DFT results

compound; space group; system; theory; remark; result
Sr3LiPd3; Cmcm; -; PBEsol; -; E_form -0.51 eV atom⁻¹
ordered Sn0.5Si0.5O2; No. 109; -; PBEsol; -; "harmonic mean of the directional hole effective masses 1.372 mₑ; isotropic shear modulus μ (Hill approximation) 95.51 GPa; Young's modulus (Voigt–Reuss–Hill average) 249.7 GPa; frequency of the highest optical mode at Γ in the computed cell 854.9 cm-1; isotropic Poisson ratio (VRH) 0.307; polycrystalline longitudinal sound velocity 7.685 km/s"
Ru2CoCu(11-20) slab; No. 187; 3.9 Å film; PBEsol; -; E_vac − EF 4.43 eV
FeCo4Ge(100) slab; No. 12; 14.9 Å film; PBEsol; -; specific surface energy 2.80 J/m2
Fr2CuF6; No. 225; Zn_Cu defect, 1 in 4; r2SCAN; doubtful: the cells may differ in a second way, such as a distortion that only some of them made, so their differences needn't come from the stated change; ΔE_sub -0.70 eV
Y3Co(001) slab; No. 62; 6.2 Å film; HSE06; doubtful: it includes the strain energy of another functional's geometry; specific surface energy 1.05 J/m2
La5Y3Sb8; No. 166; La_Y^0 defect, 32-atom cell; HSE12s; -; calculated HOMO-LUMO energy gap ΔEHL 0.000 eV
CsAgCl3; I4/mmm; neutral Ag vacancy (6-fold site), 40-atom cell; r2SCAN; -; "average outward relaxation of the first-neighbor shell around the defect 0.196 angstrom; maximum atomic displacement in the host lattice 0.515 angstrom"
CaMnAsH; No. 129; V_H^0 defect, 32-atom cell, from the pure elements; r2SCAN; -; ΔEf 0.64 eV
PbSnS2; P-1; neutral S-on-Sn antisite, 32-atom cell, from the pure elements; SevenNet-0 (machine-learned potential); -; ΔEf 1.03 eV
distrontium cuprate; No. 71; Hf_Cu defect, 1 in 5; r2SCAN; -; "lattice constant a 3.519 angstrom; unit-cell edge length b 3.967 angstrom; lattice constant c 12.82 angstrom; mean distance between the dopant and its 4 nearest neighbours 2.022 angstrom; volume change per atom 3.114 %"
TaW2; No. 139; Ti_W defect, 1 in 18; PET-OMat-S (machine-learned potential); -; ΔE_sub 0.25 eV
Ti2Ir2SiGe; No. 187; -; LDA; -; electronic DOS in a window of about ±0.4 eV centered on the Fermi energy 0.645 states/eV per atom
Pd2CuSn; P4/mmm; neutral Sn-on-Cu antisite, 32-atom cell; PBEsol; -; electronic DOS in a window of about ±0.4 eV centered on the Fermi energy 0.499 states/eV per atom
InRhF6; No. 148; -; r2SCAN; -; "lattice constant a 5.040 angstrom; lattice constant c 14.21 angstrom"
lanthanum dititanate(110) slab; No. 12; 5.8 Å film; HISS; -; ionization energy 7.61 eV